First-principles data

Ga<sub>4</sub>BiAs<sub>3</sub> [P-43m] by r2SCAN+rVV10 => crystallographic density D<sub>x</sub> 6.02 g/cc, formation energy ΔE<sub>cp</sub> relative to the most competing phases 57 meV atom⁻¹, atomisation energy per atom 3.26 eV atom⁻¹, D(E<sub>F</sub>) 0.00 per eV per atom
V3Zn [Cmmm], (001) surface by r2SCAN meta-GGA => γ<sub>surf</sub> 1.96 J m-2